DFT results

Q: What does r2SCAN meta-GGA give for CdV2F12 [I-42d]?
A: The net spin moment is 0.00 Bohr magnetons per atom.

Q: What does TPSS give for trigonal CrLiAsBr [P3m1] (at the lattice parameters of LiCrAsI)?
A: The net spin moment is 0.75 Bohr magnetons per atom.

In the lab, unstrained Mn5Ge3 (D8_8, P63/mcm) shows a saturation moment per atom of 1.56 μB (0 K).
Task: estimate the GGA-PBEsol result for hexagonal Mn5Ge3 [P6_3/mcm] (at the lattice parameters of Mn5Si3).
Answer: net spin moment 1.47 Bohr magnetons per atom

Task: estimate the HSE06 hybrid DFT result for LiMnS2 [C2/m] (remark: not the ground state).
Answer: net spin moment 0.00 Bohr magnetons per atom

Task: estimate the GGA-PBEsol result for monoclinic VHfO4 [Pc] ((001)-plane biaxial strain: +2%).
Answer: net spin moment 0.17 Bohr magnetons per atom

Q: What does PBE+U give for rhombohedral Ga15YEu4 [R-3m]?
A: The net spin moment is 0.00 Bohr magnetons per atom.

Task: estimate the r2SCAN meta-GGA result for monoclinic VSrSiO5 [C2/c].
Answer: net spin moment 0.12 Bohr magnetons per atom

Q: What does GGA-PBE give for inverse trirutile WCr2O6 [P4_2/mnm] (ferromagnetic configuration)?
A: The net spin moment is 0.67 Bohr magnetons per atom.

Task: estimate the PBE+D3(BJ) result for monoclinic NiPS3 [C2/m] (+2.25% shear, axes [100] and [010]).
Answer: net spin moment 0.00 Bohr magnetons per atom

Task: estimate the GGA-PBEsol result for spinel Ni2GeO4 ((001)-plane biaxial strain: +0.8%).
Answer: net spin moment 0.57 Bohr magnetons per atom

Task: estimate the HSE06 hybrid DFT result for tetragonal ordered Cu2Ge0.5Si0.5O4 [I-4].
Answer: net spin moment 0.29 Bohr magnetons per atom

Task: estimate the GGA-PBE result for tetragonal AlFeLa2O6 [P4/mmm] (at a pressure of 6 GPa) (remark: doubtful).
Answer: net spin moment 0.25 Bohr magnetons per atom

Task: estimate the GGA-PBE result for L12 MnZn3 [Pm-3m] (on the lattice of VZn3).
Answer: net spin moment 0.66 Bohr magnetons per atom

Q: What does SCAN give for tetragonal Ni2CaO4 [I4_1/a] ((001)-plane biaxial strain: +3.6%)?
A: The net spin moment is 0.29 Bohr magnetons per atom.

Experiment gives unstrained FePt (L1_0, P4/mmm) a saturation moment per atom of 1.7 μB (approximate value, magnetometry).
Q: What does r2SCAN meta-GGA give for rhombohedral FePt [R-3m] ((0001)-plane biaxial strain: -2%) (remark: not the ground state)?
A: The net spin moment is 0.00 Bohr magnetons per atom.

Task: estimate the GGA-PBE result for hexagonal ReTi2WS8 [P-6m2] ((0001) biaxial strain, ε_∥ = +1.6%, ε_⊥ = 0) (remark: doubtful: the cells may be in different spin or electronic states, so their differences needn't come from the stated change).
Answer: net spin moment 0.00 Bohr magnetons per atom

Q: What does WC give for Mn3CoB4 [Pm]?
A: The net spin moment is 0.73 Bohr magnetons per atom.

Task: estimate the GGA-PBE result for tetragonal Zn2Ni9Nb [P4/mmm].
Answer: net spin moment 0.14 Bohr magnetons per atom

Task: estimate the GGA-PBE result for Mg2CuO3 [Immm].
Answer: net spin moment 0.16 Bohr magnetons per atom

Task: estimate the GGA-PBEsol result for hexagonal NiCoPd2 [P-6m2] (at the lattice parameters of Fe2CoNi) (remark: doubtful).
Answer: net spin moment 0.74 Bohr magnetons per atom

Q: What does PBE+U give for orthorhombic CrAgRbF6 [Imma]?
A: The net spin moment is 0.31 Bohr magnetons per atom.

Task: estimate the PBE+U result for monoclinic CoBa2P2O8 [C2/m].
Answer: net spin moment 0.00 Bohr magnetons per atom

Task: estimate the GGA-PBE result for tetragonal Mn2K2RbF7 [I4/mmm] (remark: not the ground state).
Answer: net spin moment 0.83 Bohr magnetons per atom

Q: What does LDA+U give for cubic Co3O4 [Fd-3m]?
A: The net spin moment is 0.49 Bohr magnetons per atom.

Q: What does GGA-PBEsol give for FeMnSSe [R3m] (+1.2% biaxial strain in the (10-10) plane)?
A: The net spin moment is 1.25 Bohr magnetons per atom.

Q: What does GGA-PBE give for tetragonal CoMnBa2O6 [P4/mmm]?
A: The net spin moment is 0.56 Bohr magnetons per atom.

Task: estimate the GGA-PBEsol result for orthorhombic NbVO4 [Cmmm] (ε = -3% along [100], all other strain components zero).
Answer: net spin moment 0.30 Bohr magnetons per atom

As measured, Co (Fm-3m) has a saturation moment per atom of 1.7 μB (fcc, bulk phase value).
Task: estimate the GGA-PBEsol result for face-centered cubic Co.
Answer: net spin moment 1.62 Bohr magnetons per atom

Q: What does GGA-PBEsol give for orthorhombic CoLa2O4 [Cmmm] (remark: not the ground state)?
A: The net spin moment is 0.00 Bohr magnetons per atom.

Task: estimate the GGA-PBEsol result for cubic Ga4Mn [Im-3m] ((001) biaxial strain, ε_∥ = +3.6%, ε_⊥ = 0).
Answer: net spin moment 0.00 Bohr magnetons per atom

Measurements on unstrained Fe0.5Ni0.5 (alloy, Fm-3m) find a saturation moment per atom of 1.56 μB (single crystal, 300 K, disordered, volume magnetization).
Task: estimate the GGA-PBEsol result for tetragonal FeNi [P4/nmm] ((110)-plane biaxial strain: +1%).
Answer: net spin moment 1.54 Bohr magnetons per atom

Q: What does GGA-PBEsol give for Pb2SbVO6 [Pmm2] (-1% uniaxial strain along [010])?
A: The net spin moment is 0.12 Bohr magnetons per atom.